First-principles data

Calculations on the (312) face of Rh₅Ta₄Sb₅ (I-4) (top layer Ta₂RhSb₃ (out of Ta₄Rh₃Sb₄), then Rh (out of RhSb) and Rh, from the bulk band edges) with r2SCAN meta-GGA yield a CBM depth below vacuum of 3.78 eV.

With HSE06 hybrid DFT, we obtain for the (210) surface of SnGeO3 (P21/c) (ending in 2 O over Sn2Ge2, from the bulk band edges) a CBM depth below vacuum of 3.09 eV.

With r2SCAN+rVV10, we obtain for the (101) face of MgK₂Cl₄ (I4/mmm) (top layer a half layer of Cl, then K, from the bulk band edges) a CBM depth below vacuum of 1.21 eV.

Calculations on the (0001) face of MoW₃Se₄S₄ (P-6m2) (top layer S, then W, S, Se and Mo, from the bulk band edges) with HSE06 hybrid DFT yield a CBM depth below vacuum of 4.18 eV.

Calculations on the (100) face of UNa₄O₅ (I4/m) (top layer Na, then O and Na, from the bulk band edges) with r2SCAN meta-GGA yield a CBM depth below vacuum of 2.00 eV.

With HSE06 hybrid DFT, we obtain for the (010) face of ZnBaCl₄ (Pbcn) (top layer 2 Cl, then Zn, from the bulk band edges) a CBM depth below vacuum of 2.25 eV.

Calculations on the (001) face of RuNiHf₂Sb₂ (I-42d) (top layer Ru (out of NiRu), then Hf₂Sb₂, from the bulk band edges) with r2SCAN meta-GGA yield a CBM depth below vacuum of 3.39 eV.

With r2SCAN meta-GGA, we obtain for the (010) face of Ni₃Ta₂S₈ (Pbam) (top layer S, then Ni and S, from the bulk band edges) a CBM depth below vacuum of 5.15 eV.

Calculations on the (20-1) face of Ag₂VO₂(PO₄) (SVPO) (C2/m) (top layer Ag₂O, then 3 O, from the bulk band edges) with HSE06 hybrid DFT yield a CBM depth below vacuum of 4.29 eV.

Calculations on the (001) face of CrInBi₂O₆ (P2₁/c) (top layer BiO, then O, from the bulk band edges) with r2SCAN+U yield a CBM depth below vacuum of 2.52 eV.

With r2SCAN meta-GGA, we obtain for the (100) face of breyite (monocalcium silicate) (P-1) (top layer O (out of CaO), then O, Ca (out of CaO) and SiO, from the bulk band edges) a CBM depth below vacuum of 2.22 eV.

With r2SCAN meta-GGA, we obtain for the (001) face of La₂Si₃O₉ (C2/m) (top layer a half layer of O, then 2 O and Si, from the bulk band edges) a CBM depth below vacuum of 1.78 eV.

With HSE06 hybrid DFT, we obtain for the (110) face of AlMg₂AgTe₄ (I-42m) (top layer AgAlTe₂, then Te, from the bulk band edges) a CBM depth below vacuum of 3.37 eV.

With r2SCAN meta-GGA, we obtain for the (100) face of AlGaZnO₄ (Imma) (top layer a half layer of O, then a half layer of Al, a half layer of O and ZnGaO₂, from the bulk band edges) a CBM depth below vacuum of 3.80 eV.

Calculations on the (001) surface of AgTi4(PO4)6 (P-1) (ending in Ti (out of TiO2) over 2 O (out of TiO2) and O, from the bulk band edges) with HSE06 hybrid DFT yield a CBM depth below vacuum of 8.18 eV.

Calculations on the (100) face of double perovskite barium dysprosium niobate (top layer DyNbO₄, then O, from the bulk band edges) with r2SCAN meta-GGA (remark: 4f levels left out) yield a CBM depth below vacuum of 2.02 eV.

Calculations on the (010) face of double perovskite PtMgLa₂O₆ (top layer 2 O, then La, from the bulk band edges) with r2SCAN meta-GGA yield a CBM depth below vacuum of 2.83 eV.

With r2SCAN+rVV10, we obtain for the (001) face of In₄CuAg₃Te₈ (P-4) (top layer a half layer of Te, then AgIn, 2 Te, AgIn, 2 Te and CuIn, from the bulk band edges) a CBM depth below vacuum of 4.06 eV.

Calculations on the (001) surface of Sr3NiInO6 (C2/c) (ending in half a plane of Ni over O, from the bulk band edges) with r2SCAN+U yield a CBM depth below vacuum of 4.15 eV.

With HSE06 hybrid DFT, we obtain for the (100) face of columbite-type nickel(II) niobate (top layer O, then Nb, from the bulk band edges) a CBM depth below vacuum of 6.84 eV.

Calculations on the (101) face of Al₂CuAgTe₄ (I-4) (top layer Te, then Al, from the bulk band edges) with HSE06 hybrid DFT yield a CBM depth below vacuum of 3.43 eV.

With r2SCAN meta-GGA, we obtain for the (110) face of BaGe₂F₆ (C2/c) (top layer a half layer of F, then GeF, from the bulk band edges) a CBM depth below vacuum of 1.63 eV.

With r2SCAN meta-GGA, we obtain for the (013) face of Au₂BaP₄ (Fddd) (top layer P, then P and BaAu₂, from the bulk band edges) a CBM depth below vacuum of 3.75 eV.

With HSE06 hybrid DFT, we obtain for the (11-1) face of MoBa₃O₆ (C2/m) (top layer O, then Ba, from the bulk band edges) a CBM depth below vacuum of 1.32 eV.

Calculations on the (111) face of SnSr₂GeTe₄ (P2/m) (top layer SnSr2GeTe4, then SnSr2GeTe4, from the bulk band edges) with HSE06 hybrid DFT yield a CBM depth below vacuum of 2.69 eV.

With r2SCAN meta-GGA, we obtain for the (110) face of Al₂Cu₂Se₃S (C2) (top layer S, then Al, from the bulk band edges) a CBM depth below vacuum of 3.80 eV.

Calculations on the (110) face of orthorhombic magnesium silicon nitride (top layer MgN, then Mg, from the bulk band edges) with r2SCAN meta-GGA yield a CBM depth below vacuum of 0.39 eV.

Calculations on the (0001) face of PtS₂ (platinum disulphide) (R-3m) (top layer S, then Pt, from the bulk band edges) with HSE06 hybrid DFT yield a CBM depth below vacuum of 4.60 eV.

Calculations on the (10-11) face of SmCsS₂ (R-3m) (top layer a half layer of Cs, then S, from the bulk band edges) with r2SCAN+rVV10 (remark: 4f levels left out) yield a CBM depth below vacuum of 1.95 eV.

Calculations on the (11-20) face of wurtzite gallium monoarsenide (P6₃mc) (top layer GaAs, then GaAs, from the bulk band edges) with r2SCAN meta-GGA yield a CBM depth below vacuum of 4.01 eV. Measurements on GaAs (F-43m) find an electron affinity of 4.07 eV (p-type).

With HSE06 hybrid DFT, we obtain for the (11-20) face of BaGe₇P₁₂ (R-3) (top layer P, then P and BaGe, from the bulk band edges) a CBM depth below vacuum of 3.54 eV.

Calculations on the (10-1) face of Ba₃B₆O₁₁F₂ (P2₁) (top layer 3 O, then O, from the bulk band edges) with HSE06 hybrid DFT yield a CBM depth below vacuum of 0.52 eV.